First-principles data

formula  symmetry  theory  formation energy from the elements [eV/atom]  experiment
monoclinic potassium fluoroselenite  Pc  r2SCANh  -1.61  -
MnP-type palladium monogermanide  -  r2SCAN  -0.42  -
orthorhombic Ga3Ca  Cmcm  r2SCAN+rVV10  -0.50  -
Na3As-type rubidium antimonide  -  r2SCAN+rVV10  -0.51  -
monoclinic ordered Cs0.5K0.5LaO2  Pm  r2SCAN  -2.78  -
orthorhombic Be3Li2K2F10  P21212  r2SCAN+rVV10  -3.35  -
orthorhombic RbIBrCl  Pnma  r2SCAN+rVV10  -1.22  -
RhBO3  P63/m  r2SCAN  -1.59  -
orthorhombic In2Ca4N  Cmmm  r2SCAN  -0.80  -
tetragonal strontium nitride fluoride  I41/amd  r2SCAN  -2.06  -
hexagonal MoNb2TiN4  P-6m2  LDA  -1.41  -
CsCl-type cesium bromide  -  r2SCAN+rVV10  -2.06  formation enthalpy = -395 kJ/mol, or -2.05 eV/atom (298 K)